crystal & space group & system & theory & remark & result \\
\hline
(100) Al4Ni2Co surface & C2/m & t_film = 13.1 Å & WC & - & density of states within about 0.2 eV of the Fermi energy 0.373 states/eV per atom \\
NiFeB & Pmma & V_Fe^× center (11-fold site), 36-atom simulation cell & r²SCAN+rVV10 & - & density of states within about 0.4 eV of the Fermi energy 0.587 states/eV per atom; spin polarization ratio near the Fermi energy -51.74 %; total magnetic moment per cell 30.93 μ_B; maximum local spin moment 2.848 μ_B \\
NbBiMnO5 & P1 & Pb_Bi center, substituted fraction x = 1/4 & r²SCAN & - & total magnetic moment per cell 1 μ_B; maximum local spin moment 4.292 μ_B \\
(110) ZnCoRhTi surface & F-43m & t_film = 8.3 Å & HISS & doubtful: it includes the strain energy of another functional's geometry & E_surf 2.64 J m-2 \\
Ta3KRb2O9 & P3m1 & - & MACE-MPA-0 (machine-learned potential) & - & elastic stiffness constant C44 34.52 GPa; Γ-point frequency of the computational cell's topmost phonon branch 851.0 1/cm; Poisson's ratio νH in the Hill approximation 0.321; longitudinal sound velocity vl (polycrystalline) 4.650 km/s; transverse elastic wave velocity in the polycrystal 2.389 km/s; Debye temperature (elastic) 334.3 K \\
Ge2Si9C & Cm & - & DD-PBE0 & - & theoretical maximum gap around the Fermi energy 0.781 eV; theoretical energy separation between the highest filled and lowest empty states 0.781 eV \\
AgBSe2 & - & Al_B center in a sheet, substituted fraction x = 1/8 & MACE-MPA-0 (machine-learned potential) & - & energy of substitution -1.48 eV \\
Mn3Ge & Pm-3m & Pt_Ge center, substituted fraction x = 1/8 & LDA & doubtful: it includes the strain energy of another functional's geometry & energy of substitution -0.37 eV \\
MgP2 & Pna2_1 & - & HSE06 & - & harmonic average of the effective mass of holes over crystal directions 0.789 m_0 \\
Sn2CuAu & P-3m1 & - & PET-OMAD-S (machine-learned potential) & without LO-TO splitting & highest phonon wavenumber at q = 0 (without LO–TO splitting) 235 1/cm \\
Ta4Co2PdSe12 & - & free-standing 2D crystal & LDA & - & maximum local spin moment 0.000 μ_B \\
Co2MoTi3Si3 & Amm2 & - & SevenNet-0 (machine-learned potential) & - & mean atomic volume 13.7 Å^3/atom \\